DFT results

Calculations on the removal of one surface atom as SiF3(g) on H-passivated Si(110) slab, one H per top Si atom, with 2.4 HF per square nanometre adsorbed on it (A = 1.25 nm² per surface cell) with HSE06//r2SCAN+rVV10 (remark: not checked against measurements; a rebuilt layer, which a real surface needn't reach; an upper bound) yield an energy required for removal at the least strongly held site found, any ligands being taken from the surface of 2.91 eV.